Calculated properties

* calcium-doped tetragonal HfO$_2$ (space group P42/nmc) with Ca on 3.12% of its cation sites and compensating vacancies on 1.56% of its O sites, +2% biaxial strain relative to the polar phase's (111) plane, lowest-energy orientation for this phase, one Hf$_{31}$CaO$_{63}$ SQS cell: r²SCAN (remark: not checked against measurements; the tetragonal cell is distorted, and is tetragonal only on average) mean optical permittivity 4.62